| crystal | space group | theory | remark | E_form [eV/atom] |
|---|---|---|---|---|
| Sc₂Cu₂GeSn | #156 | DFT-LDA | - | -0.7 |
| HfTiGe2O8 | Cmm2 | r2SCAN meta-GGA | - | -2.6 |
| HfTi₃C₂As₂ | #156 | r2SCAN+rVV10 | doubtful: it includes the strain energy of another functional's geometry | -1.1 |
| Ag₃AlGa₂O₆ | #12 | r2SCAN+D3(BJ) | - | -1.7 |